According to DD-RSH-CAM, substitutional Gd on the Ga site in alpha-Ga<sub>2</sub>O<sub>3</sub> (remark: this charge state isn't settled) has a shortest Gd–O bond length, q = +2 of 2.08 angstrom and an off-center distance of the Gd dopant, charge state +2 of 0.55 angstrom.